Computed values

Within HSE06//r2SCAN+rVV10, the removal of one surface atom as GeBr4(g) on initially bare rutile-phase GeO2(110) with O replaced by Br (2 Br per O) at an areal density of 3.7 O nm⁻² (1.07 nm² surface cell) (remark: not checked against measurements; a rebuilt layer, which a real surface needn't reach; an upper bound; sensitive to the slab's thickness; this coverage is unstable against its neighbours, or a lower structure was missed) is found to have a lowest-energy removal cost among the sites examined, any ligands taken off the surface of -0.06 eV.
Within r²SCAN, interstitial H near the interface of SiO2 with Al0.25Ga0.75N of either polarity (Al0.25Ga0.75N side of interface 2, 4.8 Å in, N face (000-1) against SiO2, bonds to 1 N when q = +1, to 3 Al when q = -1) (remark: one site in one model; a metastable level in HSE06; the same calculation in HSE06 missed its lab check) is found to have a (0/-1) charge transition level above the VBM of Al0.25Ga0.75N of 1.20 eV.
Within HSE06 ΔSCF on r2SCAN+rVV10 geometries, an Al atom (in C2H6Al; bonded to 2 C, and to 2 O of the surface) of the adsorbed product of the step O-H* + AlMe3 → O-AlMe2* + CH4 on dried amorphous SiO2, with strained, exposed Si and 1.4 free OH per nm² (coverage 0.69 per nm²) (remark: not checked against measurements; one small patch, and a learned potential made the glass; the surface is metastable, as it has a lower form; the product may have lower forms) is found to have an Al 2p3/2 binding energy shift relative to Al bonded to 3 C in gas-phase trimethylaluminum of -0.29 eV.
a single Mg atom adsorbed at an A-type, square-microfaceted step of Pd(111) was studied in transition-state theory on r2SCAN+rVV10 with PBEsol's prefactor (remark: this method missed its lab check on barriers; the slab's magnetism may be an artefact; the prefactor is assumed, and may be tenfold off), where its exchange rate per path for step descent at 25 °C equals 37000 s⁻¹, its exchange rate per path for step descent at 100 °C equals 1.4e+06 s⁻¹, its exchange rate per path for step descent at 250 °C equals 9.2e+07 s⁻¹ and its exchange rate per path for step descent at 400 °C equals 9.3e+08 s⁻¹.
Within ωB97M-V/C-PCM//B3LYP-D4, the Si–N bond-breaking reaction between HF and Si(NH2)2(OH)-NHSiH3 (silicon nitride in the cluster approximation) under aqueous conditions (no extra explicit waters, [etchant] = 1 mol/L, by an associative mechanism) (remark: this method missed its lab check; the change with temperature is unreliable; probably overstates the barrier, as another protonated group would leave first; ωB97M-V's Si-N barriers are far below those from measured etch rates) is found to have a log10(k_Eyring/s⁻¹) per bond at 80 °C with 1 mol/L etchant of -5.4.
The removal of one surface atom as Ir(g) on Ir(100) surface carrying 3.4 adsorbed fluorine atoms per nm², with no termination before adsorption (1.18 nm² surface cell) was studied in RPBE//r2SCAN+rVV10 (remark: not checked against measurements; an upper bound), where its lowest-energy removal cost among the sites examined, any ligands taken off the surface equals 6.71 eV.
Within DD-PBE0 on HSE06 geometries, an Al-for-Ga substitution complexed with a Be-for-Ga substitution in β-gallium sesquioxide (C2/m) (charge 0, spin 1/2, on the Ga site with 4 O at a mean 1.84 Å and the Ga site with 6 O at a mean 2.00 Å, about C1 symmetry, nucleus: Ga with 6 O at 1.94 to 2.09 Å, 4.2 Å from the atom with the most spin) is found to have a ⁶⁹Ga nuclear quadrupole coupling eQV_zz/h of 9.62 MHz and an integrated spin magnetization in the atom's Voronoi volume of 0.000 electrons.
Within rev-vdW-DF2, the reaction SiH4* → SiH3* + H* on Rh(111) precovered with 2.5 Me-amd per nm² (1.57 nm² cell, Me-amd: N,N'-dimethylacetamidinate) (remark: this method missed its lab check on clean surfaces' barriers; it may split as it lands; the path may rise further; only an estimate, as no saddle converged) is found to have an activation barrier relative to the adsorbed reactant of 0.11 eV.
An Al atom (in C4H10AlO; bonded to O and C, and to Ge of the surface) of reacted AlMe2(OiPr) (split into C4H10AlO (on Ge and Si) and CH3 (on Si)) on clean, dimerized Si0.5Ge0.5(100) with p(2x2) dimer buckling (adsorbed at a surface density of 0.82 × 10¹⁴ per cm²) was studied in HSE06 ΔSCF on r2SCAN+rVV10 geometries (remark: its lab check passed, but had no case like this; one random arrangement of the alloy; its calibration, in a metal, may not carry over; other products may be lower), where its Al 2p3/2 BE (vs. E_vac of the adsorbate-free surface, one-point calibration to experiment) equals 79.12 eV.
Within RPBE at r2SCAN's lattice, O on C's site next to Sn on C's site in C (Fd-3m) (charge -1, C1 symmetry) is found to have an O–C bond length at the defect of 1.302 Å.
Ru on Ti's site in tetragonal SrTiO3 (I4/mcm) (charge -1, spin 1/2, about C4h symmetry, nucleus: O with 2 Ti at 1.94 to 1.98 Å and 2 Sr at 2.66 to 2.69 Å, 4.26 Å from the atom with the most spin, mean of 4 alike) was studied in HSE (remark: some of the distortion may be the host's own), where its principal component of A(¹⁷O) with the smallest absolute value equals 0.02 MHz, its principal component of A(¹⁷O) with the second-largest magnitude equals 0.03 MHz, its largest-magnitude principal value of the ¹⁷O hyperfine tensor equals -1.66 MHz and its core spin-polarisation contribution to A_iso(¹⁷O) equals 0.31 MHz.
Within HSE, an interstitial Mo atom in zinc-blende gallium monoarsenide (F-43m) (total spin moment of 1 μB in the +1 charge state and 0 μB in the 0 charge state) (remark: such values missed their lab check) is found to have an energy released on relaxing charge state +1 from the equilibrium geometry of charge state 0 to its own of 0.17 eV, a S (q = +1, from the q = 0 geometry) of 12, an effective mode energy in charge state +1, one-dimensional +1/0 configuration coordinate of 13 meV, an energy released on relaxing charge state 0 from the equilibrium geometry of charge state +1 to its own of 0.16 eV, a S (q = 0, from the q = +1 geometry) of 10 and an effective mode energy in charge state 0, one-dimensional +1/0 configuration coordinate of 15 meV.
Within HSE, a Co-for-As substitution in monoclinic diarsenic triselenide (P21/c) (occupying 4e with 3 Se neighbours at an average 2.42 Å) (remark: less sure for a partly filled d or f shell; a charge may not be stable; this method missed its lab check) is found to have a (+2/0) transition level above the valence band of 0.28 eV and a (+2/0) transition level below the conduction band of 1.76 eV.
Within PBEsol on r2SCAN geometries, Ni impurity in TiSi (titanium monosilicide) (Pnma) (rich limits from the elemental reference phases or the onset of spontaneous vacancy formation, neglecting secondary compound phases) (remark: the same calculation in r2SCAN missed its lab check) is found to have an equilibrium activation energy for diffusion by the Ti vacancy mechanism, relative to its most stable site (Ti-rich limit) of 9.33 eV and a Si-rich equilibrium activation enthalpy of diffusion via V_Ti, with its most stable site as the zero of energy of 4.60 eV.
Within harmonic transition-state theory on rev-vdW-DF2, N2H4* decomposition to NH2NH* and H* on the (321) face of molybdenum carrying 1.8 acetylacetonate groups per square nanometer (1.67 nm² cell, acac: acetylacetonate) (remark: this method missed its lab check on clean surfaces' barriers; the layer has a lower arrangement that the search missed) is found to have a 200 °C forward rate constant, log10(k/s⁻¹) of 9.0, a 300 °C forward rate constant, log10(k/s⁻¹) of 9.6, a 400 °C forward rate constant, log10(k/s⁻¹) of 10.1 and a lg(k_rev/s⁻¹) at 300 °C, site-normalised, unit coverages of -2.2.
Within DD-PBE0 on HSE06 geometries, a Sc-for-Hf substitution complexed with a Si-for-Hf substitution in HfO2 (hafnium(IV) oxide) (Pca21) (charge 0, spin 1/2, about C1 symmetry, nucleus: Hf with 7 O at 2.01 to 2.65 Å, 2.65 Å from the atom with the most spin, mean of 2 alike) (remark: a lower, rearranged state exists; the electron may be partly the host's own; the isotropic part lacks core polarization) is found to have an isotropic hyperfine coupling constant of ¹⁷⁷Hf of -5.88 MHz and a ¹⁷⁷Hf anisotropic hyperfine parameter b (A∥ = a + 2b) of 0.17 MHz.